Simulation summary

MgGe$_{2}$Se$_{5}$ (space group No. 20)
functional: r²SCAN+rVV10
density ρ: 4.36 g/cm³
signed distance to the hull of all other phases (positive above): 19 meV atom⁻¹
cohesive energy: 3.51 eV/atom

Cu$_{3}$FeGaRh$_{3}$O$_{9}$ (space group No. 156)
functional: r²SCAN+U
density ρ: 6.56 g/cm³
signed distance to the hull of all other phases (positive above): 35 meV atom⁻¹